PBE+D3(BJ) gives Hf2SSe2Te in P3m1 a bulk modulus of 35 GPa.

r²SCAN gives MgZnBi$_4$O$_{12}$ in Pm an electron effective mass of 0.34 electron masses.

PBE0@PBE gives a (11-20)-oriented surface of Sr$_2$OS in R-3m (7.8 Å thick film) a calculated smallest direct gap of 3.955 eV.

GGA-PBE predicts that As at the Ge position (site 2 of 2) in GeSi$_5$ in P3m1 (1 out of 6) has a lattice constant a of 3.887 Å, a lattice constant c of 19.18 Å, a mean distance from the doped site to its 4 nearest neighbours of 2.442 Å and a change in volume per atom of 0.262 %.